First-principles data

CBr4N2S3 (Pna21, No. 33) (external pressure of 3 GPa) was studied in PET-OMAD-S+D3(BJ) (machine-learned potential) (remark: without LO-TO splitting), where its highest zone-center phonon frequency equals 1341 cm⁻¹.